DFT results

Compound  Case  Method  Remark  Energy of the final configuration relative to an isolated uncharged passivated centre and one HCl molecule in vacuum [eV]
As_2O≡Ga• centre near the interface of Al2O3 on cation-terminated In0.5Ga0.5As(001)  0.5 Å into the In0.5Ga0.5As from interface 1, the upper cation-terminated (001) face of In0.5Ga0.5As against Al2O3, total charge 0, reaction: among the atoms of Ga-H + HCl, a step that breaks Cl-H and forms In-Cl, Al-O and H-H  HISS  one path at one site in one model; the H2 is bound to the site; an end point may not be fully relaxed; the products have a lower arrangement; not checked against measurements  0.25